{"compound": "stishovite (silica)", "space_group": "P4₂/mnm", "method": "r²SCAN", "remark": "doubtful: it includes the strain energy of another functional's geometry", "energy relative to the P41212 phase [meV/atom]": 126.0}